## HfCoNiSi$_3$ (R3m)
r2SCAN+rVV10 results
DOS within ~0.4 eV of E$_F$: 0.348 states/eV per atom

## BaMgAg (I4/mmm), (100) face, 9.4 Å thick film
r²SCAN results
surface energy: 0.53 J/m^2

## MgZn3Te4 (P3m1), (11-20) surface, 10.8 Å film
r²SCAN results
ionisation energy: 5.64 eV

## HfTiWGe6 (P2), neutral Ti-on-W antisite, 36-atom cell
r²SCAN results
DOS within ~0.4 eV of E$_F$: 0.304 states/eV per atom

## Cd$_6$STe$_5$ (P3m1), Ag$_{\mathrm{Cd}}$ center (site 4 of 6), 1 of 18 replaced
DD-r2SCANH results
remark: doubtful
calculated max. energy gap near E$_F$: 0.963 eV
net spin magnetic moment per cell: 0.000 Bohr magnetons
maximum atom-resolved spin moment: 0.000 Bohr magnetons

## Sc$_6$In$_2$N (Fm$\bar{3}$m), neutral H$_{\mathrm{i}}$ center, periodic cell with 36 atoms
HSEsol results
DOS within ~0.4 eV of E$_F$: 0.719 states/eV per atom

## TiTa$_3$Nb$_2$C$_3$ (P3m1), neutral V$_{\mathrm{C}}$ center (site 3 of 3), periodic cell with 36 atoms
GGA-PBEsol results
DOS within ~0.4 eV of E$_F$: 0.553 states/eV per atom

## MgCu2-type YbPt$_2$, Ir$_{\mathrm{Pt}}$ center, 1 of 16 replaced
HSE results
remark: doubtful
DOS within ~0.4 eV of E$_F$: 0.524 states/eV per atom

## Au$_2$Cu$_3$InSn$_6$ (R$\bar{3}$), (11$\bar{2}$0) face, 11.2 Å thick film
r²SCAN results
surface energy: 0.59 J/m^2

## Ag14GaSn (Amm2), neutral Ag vacancy (site 6 of 7), 32-atom cell
GGA-PBEsol results
DOS within ~0.4 eV of E$_F$: 0.286 states/eV per atom

## CaAuInGa (Cmc2$_1$), (110) face, 8.3 Å thick film
MS1 results
calculated band gap: 0.00 eV

## CaMgAl (P-62m), Ge substituting for Al (next to 6 Ca and 3 Mg), 1 in 9
HSE results
DOS within ~0.4 eV of E$_F$: 0.383 states/eV per atom